First-principles data

[r2SCAN] Cr4Pt15Cu (P4/mmm): states at Fermi level with spin-orbit coupling = 1.20 per eV per atom, cohesive energy with spin-orbit coupling = 5.03 eV/atom
[r2SCAN+rVV10] orthorhombic Y₃BBi (Cmmm): states at Fermi level with spin-orbit coupling = 0.43 per eV per atom
[r2SCAN] monoclinic Ni₂Pt₂Cu₃ (C2/m): states at Fermi level with spin-orbit coupling = 0.71 per eV per atom, cohesive energy with spin-orbit coupling = 4.53 eV/atom
[r2SCAN] HfPt7Ge2 (I4/mmm): states at Fermi level with spin-orbit coupling = 0.26 per eV per atom
[r2SCAN] orthorhombic La₃NiRh₂InSn₂ (Amm2): states at Fermi level with spin-orbit coupling = 0.70 per eV per atom
[r2SCAN] monoclinic Rh₃Sb₂Te₂ (P2₁/c): states at Fermi level with spin-orbit coupling = 0.40 per eV per atom
[r2SCAN] UHg2 (P6/mmm): states at Fermi level with spin-orbit coupling = 0.51 per eV per atom
[r2SCAN+rVV10] tetragonal CuZn₂SnSe₄ (I-42m): states at Fermi level with spin-orbit coupling = 0.37 per eV per atom